1. bare W(110), surface W atom (bonded to 10 W, and to C of the adsorbate; level with the adsorbate-free surface's top heavy atom; one of 3 alike) beside intact adsorbed CO, coverage 0.88 per nm²: r²SCAN ΔSCF on r²SCAN+rVV10 geometries (remark: its lab check passed, but had no case like this) binding energy Eb of the tungsten 4f7/2 level with respect to the Fermi energy after calibration to one experimental line 31.25 eV, W 4f7/2 binding energy shift relative to the substrate peak -0.14 eV, initial-state contribution to the W 4f7/2 core-level shift relative to the substrate peak 0.08 eV, final-state relaxation term in BE(W 4f7/2) − BE(substrate W 4f7/2) -0.22 eV